Simulation summary

DFT-PBEsol gives a 2D form of SnS2 (tin disulfide) (+0.75% in-plane biaxial strain) a lowest Γ-point phonon frequency excluding acoustic modes (imaginary reported as negative) of 195.9 cm^-1.

DFT-PBEsol gives Mg2Si in Fm-3m a lowest Γ-point phonon frequency excluding acoustic modes (imaginary reported as negative) of 256.8 cm^-1.

DFT-PBEsol gives SnSi3Ge4 in P-43m (+2% biaxial strain in the (001) plane) a lowest Γ-point phonon frequency excluding acoustic modes (imaginary reported as negative) of 71.37 cm^-1.

PET-OMat-S (machine-learned potential) gives Fe3CoNi8 in Pmmm a lowest Γ-point phonon frequency excluding acoustic modes (imaginary reported as negative) of 113.6 cm^-1.